compound, space group, case, method, remark, result
free-standing rock-salt (Fm-3m) GaN(110) slab with 10 cation layers, -, "(2×2) surface cell of 50 Å², 5 H₂O adsorbed per side", LDA on r2SCAN+rVV10 geometries, not checked against measurements; sensitive to the arrangement of H, absolute vacuum-level difference between the two surfaces 0.02 eV
aluminum arsenide (AlAs), F-43m, "primary As recoil, PKA bonded to 4 Al, 144-atom supercell, T = 0 K, recoil about 3° off [-1-1-1] and 3° from the direction to a bonded neighbor, impact parameter 0.1 Å with the Al atom 2.5 Å ahead, single trajectory at a PKA energy of 11.9 eV", r2SCAN molecular dynamics, -, kinetic energy of the primary knock-on atom at 61.25 fs 0.04 eV; kinetic energy of the primary knock-on atom at 92.46 fs 0.10 eV; kinetic energy of the primary knock-on atom at 136.29 fs 0.79 eV; kinetic energy of the primary knock-on atom at 204.46 fs 0.18 eV; kinetic energy of the primary knock-on atom at 301.86 fs 0.04 eV; kinetic energy of the primary knock-on atom at 452.82 fs 0.02 eV
amorphous oxide of In and Ga in the atomic ratio 1:5, -, "Ga atom (bonded to 4 O; 3.61 Å from the defect) at an O vacancy with one H 2.2 Å away (charge -1; as H on metal; the missing O was bonded to 3 Ga; the metals nearest to the vacant site are Ga at 1.5 Å, Ga at 1.6 Å, Ga at 2.2 Å, In at 3.2 Å and Ga at 3.4 Å)", LAK on r2SCAN geometries, "such values missed their lab check; a learned potential made the glass; metals trap two of the electrons, and in HSE06 such forms are almost never as stable as charge +1", NQCC C_Q for Ga-71 23.3 MHz
shorted MIM structure with ruthenium-terminated RuAl(001) plates and a (001)-oriented P4mm PbTiO₃ insulator, -, "16 cation planes thick, ending in TiO2 below and PbO above, CsCl-type RuAl strained to fit the film, abrupt single-domain model, at the bottom electrode", RPBE on r2SCAN+rVV10 geometries, "the same calculation in r2SCAN+rVV10 missed its lab check; the electrode is strained by up to 8.0%; carriers spilled into the film in r2SCAN+rVV10, so barriers and fields reflect a pinned band edge, not the interface; includes any change in the interface's bonding", ferroelectric modulation of the electron barrier height (polarisation away from minus towards the electrode) 0.87 eV